Computed values

When Ba2NH (barium nitride hydride) (R-3m) (gap: HSE06, wavelength: 589, thickness: 500) is calculated with an independent-particle absorption spectrum (r²SCAN+rVV10, shifted to HSE06's gap), the calculated blueshift of the optical absorption onset from the electronic band gap is 0.31 eV, the difference in optical absorption threshold between polarizations is 0.00 eV, the α(589 nm) is 0.00 per μm, the theoretical maximum solar cell efficiency for a film 500 nm thick is 14.6 %, the real part of the complex refractive index at 589 nm is 2.74 and the birefringence value (Δn) at λ = 589 nm is 0.009. When IrPS (Pca2_1) (gap: HSE06, wavelength: 589, thickness: 500) is calculated with an independent-particle absorption spectrum (r²SCAN+rVV10, shifted to HSE06's gap), the calculated blueshift of the optical absorption onset from the electronic band gap is 0.81 eV, the difference in optical absorption threshold between polarizations is 0.05 eV, the α(589 nm) is 0.00 per μm, the theoretical maximum solar cell efficiency for a film 500 nm thick is 1.4 %, the real part of the complex refractive index at 589 nm is 3.71 and the birefringence value (Δn) at λ = 589 nm is 0.024.